Computed values

crystal, system, functional, remark, Gibbs free energy of the products relative to the reactants at 100 °C and 1 bar [kJ/mol], Gibbs free energy of the products relative to the reactants at 200 °C and 1 bar [kJ/mol], Gibbs free energy of the products relative to the reactants at 300 °C and 1 bar [kJ/mol], Gibbs free energy of the products relative to the reactants at 400 °C and 1 bar [kJ/mol]
the gas-phase reaction Si(CH3)3(N(CH3)2) + SiH3NHSiH3 → Si(CH3)3(N(SiH3)2) + HN(CH3)2, second reactant: a molecular model of an imide bridge; surface modeled: silicon nitride, ωB97M-V//ωB97X-D3(BJ), not checked against measurements, -13.7, -12.8, -11.9, -11.1
gas-phase reaction Hf(CH3O)3Cp + Si(OH)(NH2)3 → Hf(OSi(NH2)3)(CH3O)3 + CpH, second reactant: a molecular model of a silanol on nitride; surface modeled: silicon nitride, ωB97M-V//ωB97X-D3(BJ), "not checked against measurements; the new group bends back onto the metal, which a surface may not allow", -17.9, -16.2, -14.3, -12.2
gas-phase reaction Hf(CH3O)3Cp + B(OH)(OSiH3)2 → Hf(OB(OSiH3)2)(CH3O)2Cp + CH3OH, second reactant: a molecular model of boron's hydroxyl; surface modeled: silica, ωB97M-V//ωB97X-D3(BJ), not checked against measurements, -4.7, -1.8, 1.2, 4.1